When t-Hf$_{0.5}$Zr$_{0.5}$O$_{2}$:Sr (P42/nmc) with 3.12% Sr on the cation sublattice and 1.56% charge-compensating V_O on the O sublattice (Zr$_{16}$Hf$_{15}$SrO$_{63}$ SQS supercell, one configuration, matched to the polar phase's (001) plane at +1% biaxial strain, own lowest-energy orientation) is calculated with r2SCAN+rVV10 (remark: the tetragonal cell is distorted, and is tetragonal only on average), the mean Sr charge state from Bader partitioning, positive for electron loss is 1.60 e, the mean Hf charge state from Bader partitioning, positive for electron loss is 2.72 e, the mean Zr charge state from Bader partitioning, positive for electron loss is 2.69 e and the mean O charge state from Bader partitioning, positive for electron loss is -1.36 e.

When monoclinic (P21/c) HfO2 with Sr on 3.12% of the cation sites and compensating vacancies on 1.56% of the O sites (clamped to the polar phase's (111) plane at 0% biaxial strain, in its own lowest orientation, one quasi-random Hf31SrO63 cell) is calculated with r2SCAN+rVV10 (remark: the monoclinic phase is strongly distorted), the mean Sr charge state from Bader partitioning, positive for electron loss is 1.60 e, the mean Hf charge state from Bader partitioning, positive for electron loss is 2.73 e and the mean O charge state from Bader partitioning, positive for electron loss is -1.37 e.

We ran r2SCAN+rVV10 on Sr-substituted m-phase ZrO$_{2}$ (P21/c) with a Sr cation fraction of 3.12% and a compensating O-vacancy fraction of 1.56% (Zr$_{31}$SrO$_{63}$ SQS supercell, one configuration, matched to the polar phase's (001) plane at +2% biaxial strain, own lowest-energy orientation) and found that its mean Sr charge state from Bader partitioning, positive for electron loss is 1.59 e, its mean Zr charge state from Bader partitioning, positive for electron loss is 2.68 e and its mean O charge state from Bader partitioning, positive for electron loss is -1.34 e.